DFT results

Calculations on Mg on Al's site next to Zr on Al's site in alpha-Al2O3 (space group R-3c) (charge +1, spin 1/2, about C1 symmetry, nucleus: Zr with 6 O at 1.98 to 2.18 Å, part of the defect, 4.33 Å from the atom with the most spin) with HSE06 (remark: the isotropic part lacks core polarization) yield an anisotropic component (A∥ − A_iso)/2 of the ⁹¹Zr hyperfine tensor of -0.32 MHz.
With DD-PBE0 on HSE06 geometries, we obtain for C on O's site next to Si on Zr's site in monoclinic ZrO2 (space group P21/c) (charge +3, spin 1/2, on the O site with 3 Zr at a mean 2.09 Å, about C1 symmetry, nucleus: Zr with 7 O at 2.05 to 2.46 Å, 3.21 Å from the atom with the most spin) (remark: the isotropic part lacks core polarization) an anisotropic component (A∥ − A_iso)/2 of the ⁹¹Zr hyperfine tensor of -2.82 MHz.
With HSE06, we obtain for Si on Al's site next to Zr on Al's site in wurtzite AlN (space group P63mc) (charge 0, spin 1, about C1 symmetry, nucleus: Zr with 5 N at 2.12 to 2.67 Å, part of the defect and with the most spin) (remark: hardly checked against measurements for such a metal; the orbital term is left out, and may be large; the isotropic part lacks core polarization) an anisotropic component (A∥ − A_iso)/2 of the ⁹¹Zr hyperfine tensor of -6.27 MHz.
With DD-PBE0 on HSE06 geometries, we obtain for the complex formed by substitutional fluorine on the oxygen site and substitutional lanthanum on the zirconium site (FO–LaZr) in ordered Hf₀.₅Zr₀.₅O₂ (space group Pc, #7) (polar orthorhombic phase, Hf and Zr in alternate (001) planes, charge -1, spin 1/2, on the O site with 1 Hf and 2 Zr at a mean 2.11 Å, about C1 symmetry, nucleus: Zr with 6 O at 2.11 to 2.42 Å and 1 F at 2.17 Å, with the most spin) (remark: hardly checked against measurements for such a metal; this charge is never the stable one; the orbital term is left out, and may be large; the isotropic part lacks core polarization) an anisotropic component (A∥ − A_iso)/2 of the ⁹¹Zr hyperfine tensor of -12.8 MHz.